YAgSe2 (P212121), Hf substituting for Y, 1 in 8 | r2SCAN meta-GGA | unit-cell parameter a: 4.181 Å | b: 6.836 Å | c: 13.70 Å | ⟨d⟩ from the doped site to its 6 NNs: 2.731 Å | relative variation of the volume per atom: -1.881 %
Mg5ZnGa2 (P63/mmc), Cu substituting for Zn, 1 in 6 | r2SCAN meta-GGA | unit-cell parameter a: 4.605 Å | c: 17.53 Å | ⟨d⟩ from the doped site to its 5 NNs: 2.530 Å | relative variation of the volume per atom: -0.627 %
Mg3LaRh8 (Cm) | r2SCAN meta-GGA | unit-cell parameter a: 9.014 Å | b: 5.204 Å | c: 9.070 Å
Ru3Rh4Co7 (P3m1) | DFT (PBEsol) | unit-cell parameter a: 2.617 Å | c: 28.55 Å